P63/mmc Ti(0001) on P-3m1 Ba5Ta4O15(0001) / r²SCAN+rVV10 / shortest distance across: 1.96 Å / interface dipole: 2.88 eV
film of Fm-3m NaBr(110) on Fm-3m Na₂Te(110) / r²SCAN+rVV10 with HSE06 band edges / valence offset (film less substrate): -1.76 eV / conduction offset (film less substrate): 0.861 eV
Fm-3m SrSe(100) on Fm-3m PbTe(100), fit 2 / r²SCAN+rVV10 / work of separation: 0.405 J/m² / shortest distance across: 3.06 Å / interface dipole: -0.575 eV
Pnma SrNbO3(010) on Fm-3m MgO(100) / r²SCAN+rVV10 with HSE06 band edges (remark: this method failed a lab check: a barrier's change between two metals on one substrate) / electron barrier: 2.59 eV / hole barrier: 4.10 eV
In₀.₄₃₇₅Al₀.₅₆₂₅As/In₀.₃₇₅Ga₀.₆₂₅As₀.₀₆₂₅Sb₀.₉₃₇₅ heterojunction grown on In₀.₈₇₅Al₀.₁₂₅As(110) / HSE06 + spin-orbit coupling / electron barrier from the first layer into the second: 0.292 eV / hole barrier from the first layer into the second: -1.01 eV / calculated first layer's gap: 1.03 eV / calculated second layer's gap: 0.316 eV
film of Fm-3m BaO(100) on R-3 La₄Ti₃O₁₂(10-14) / r²SCAN+rVV10 with HSE06 band edges / valence offset (film less substrate): 0.232 eV / conduction offset (film less substrate): -1.04 eV
Pnma Li₃PO₄(101)/P4/nmm BaHfN₂(001) stack / r²SCAN+rVV10 / work of separation: 0.926 J/m² / shortest distance across: 1.91 Å / interface dipole: 0.549 eV
trigonal Ti₄Ta₉V₅Ge₆C₁₂ (P3m1) / r²SCAN / bulk modulus: 222 GPa
tetragonal LaYScAlO₆ (P4₂) / evGW0 from r²SCAN / least direct gap by evGW0: 8.24 eV
Ir(100)/1L WSi₂N₄ contact / r²SCAN+rVV10 / unrelaxed work of separation: 0.534 J/m² / spacing: 3.18 Å / work function of the contact: 5.74 eV / change of vacuum level on adding the sheet: -1.02 eV
D03 Fe3Ga (Fm-3m) / r²SCAN / density: 8.10 g/cm³ / energy above competing phases: 65 meV/atom / cohesive energy: 4.27 eV/atom / states at Fermi level: 1.19 per eV per atom
cubic CdO (cadmium(II) oxide) (Fm-3m), (100) facet / r²SCAN+rVV10 / ionization potential: 5.00 eV
hexagonal Hf₆RuSb₂ (P-62m) / r²SCAN / shear modulus: 66 GPa / Young's modulus: 171 GPa
film of Fm-3m SrSe(100) on Pnma SrCaSn(001), lattice match 2 / r²SCAN+rVV10 with HSE06 band edges / valence offset (film less substrate): -2.51 eV / conduction offset (film less substrate): -0.186 eV
Pnma SnS(100) on P63/mmc MoTe2(0001) / r²SCAN+rVV10 / work of separation: 0.391 J/m² / shortest distance across: 3.58 Å / interface dipole: -0.0521 eV
Fm-3m Au(110)/Pnma GdScO₃(001) stack / r²SCAN+rVV10 (remark: this method failed a lab check: work of separation) / work of separation: 1.21 J/m²